First-principles data

| crystal | system | theory | remark | uncorrected reaction energy for adding oxygen to the stoichiometric interface from O2 at 0 K [eV per O added] |
|---|---|---|---|---|
| short-circuited Pt(111)/Hf0.5Zr0.5O2(111)/Pt(111) capacitor with the film in the ferroelectric Pca2_1 phase | 6 cation planes thick, ordered alloy, fcc Pt strained to fit the film, abrupt single-domain model, polarization counted from cubic fluorite, with 1/2 O added for each outermost cation at its top interface, polarized toward the top interface | LDA on r2SCAN+rVV10 geometries | not checked against measurements; an electrode reconstructed; the film became distorted at an interface; an electrode reconstructed in the reference capacitor; includes any change in the interface's reconstruction | -1.94 |
| zero-bias junction of FE Hf0.5Zr0.5O2(001) (Pca2_1) with O-terminated IrO2(100) on both sides | 8 cation planes thick, ordered alloy, rutile IrO2 strained to fit the film, abrupt single-domain model, polarization counted from cubic fluorite, with 1/2 O added for each outermost cation at its top interface, polarized toward the top interface | LDA on r2SCAN+rVV10 geometries | not checked against measurements; an electrode reconstructed; the reference film became distorted at an interface; includes any change in the interface's reconstruction | -1.30 |